Computed values

crystal & space group & functional & remark & formation enthalpy [eV per atom] \\
\hline
ScCdNi$_4$ & F$\bar{4}$3m, cubic & AM05 & doubtful: it includes the strain energy of another functional's geometry & -0.38 \\
Ta3ZrN4 & P-6m2 & SCAN & doubtful: it includes the strain energy of another functional's geometry & -1.35 \\